Q: What does r2SCAN give for Ti3Ga4 (space group P4/mbm)?
A: The crystal density is 6.00 g/cc, the atomisation energy per atom is 3.96 eV per atom and the D(EF) is 0.486 per eV per atom.

Q: What does the Bethe-Salpeter equation (on r2SCAN's bands) give for K2SiP2 (space group Ibam)?
A: The S1 exciton binding energy (BSE) is 0.640 eV, the E(first non-dark singlet) − E(S1) is 0.000 meV and the exciton singlet–triplet splitting is 155.1 meV.

Task: estimate the r2SCAN result for PaSi3 (space group Pm-3m).
Answer: crystal density 7.58 g/cc, ΔE vs. competing phases 50 meV/atom, atomisation energy per atom 5.44 eV per atom and D(EF) 0.59 per eV per atom

Task: estimate the r2SCAN result for Li2WO4·H2O (space group P2_1).
Answer: static dielectric constant ε0 5